PBEsol+DMFT predicts that MoWPt4Si6 (Pm) has a largest long-lived d-shell local moment in the paramagnetic state of 0.026 Bohr magnetons, a largest equal-time local magnetic moment of any d shell of 1.678 Bohr magnetons and a mass enhancement m*/m of 1.019. PBEsol+DMFT gives Rh2Ga2Ge (C2/m) a largest long-lived d-shell local moment in the paramagnetic state of 0.055 Bohr magnetons, a largest equal-time local magnetic moment of any d shell of 1.169 Bohr magnetons and a mass enhancement m*/m of 1.063. PBEsol+DMFT gives K2MnH6 (Fm-3m) a largest long-lived d-shell local moment in the paramagnetic state of 3.265 Bohr magnetons and a largest equal-time local magnetic moment of any d shell of 3.422 Bohr magnetons. PBEsol+DMFT predicts that ScVF6 (Fm-3m) has a largest long-lived d-shell local moment in the paramagnetic state of 1.959 Bohr magnetons and a largest equal-time local magnetic moment of any d shell of 2.079 Bohr magnetons. PBEsol+DMFT gives TiPd7Cu4(10-10) surface (P-3m1) (3.7 Å thick film) a largest long-lived d-shell local moment in the paramagnetic state of 0.389 Bohr magnetons, a largest equal-time local magnetic moment of any d shell of 1.546 Bohr magnetons and a mass enhancement m*/m of 1.161. PBEsol+DMFT predicts that the neutral V(Pt) defect in a sheet of MnPt3O8 (simulation box of 36 atoms) (remark: not the ground state) has a largest long-lived d-shell local moment in the paramagnetic state of 3.013 Bohr magnetons and a largest equal-time local magnetic moment of any d shell of 3.211 Bohr magnetons. PBEsol+DMFT gives MnPt2Zn8(010) surface (Immm) (3.5 Å thick film) (remark: not the ground state) a largest long-lived d-shell local moment in the paramagnetic state of 3.844 Bohr magnetons and a largest equal-time local magnetic moment of any d shell of 3.883 Bohr magnetons. PBEsol+DMFT predicts that a (10-10) film of Mn3Sn (about 9 Å thick, with Pb for the outermost Sn) has a largest long-lived d-shell local moment in the paramagnetic state of 2.672 Bohr magnetons and a largest equal-time local magnetic moment of any d shell of 3.097 Bohr magnetons. PBEsol+DMFT predicts that zircon-type GdCrO4(110) surface (5.1 Å thick film) has a largest long-lived d-shell local moment in the paramagnetic state of 0.994 Bohr magnetons, a largest equal-time local magnetic moment of any d shell of 1.796 Bohr magnetons and a mass enhancement m*/m of 2.850. PBEsol+DMFT gives the neutral H(i) defect in Ag2Cr3TaS8 (P2/m) (simulation box of 28 atoms) (remark: not the ground state) a largest long-lived d-shell local moment in the paramagnetic state of 3.094 Bohr magnetons and a largest equal-time local magnetic moment of any d shell of 3.321 Bohr magnetons. PBEsol+DMFT gives a neutral O interstitial in KMnF4 (P21/c) (24-atom cell) a largest long-lived d-shell local moment in the paramagnetic state of 3.924 Bohr magnetons and a largest equal-time local magnetic moment of any d shell of 3.982 Bohr magnetons. PBEsol+DMFT gives Tb2NiAs2 (P63/mmc) a largest long-lived d-shell local moment in the paramagnetic state of 0.029 Bohr magnetons and a largest equal-time local magnetic moment of any d shell of 0.962 Bohr magnetons.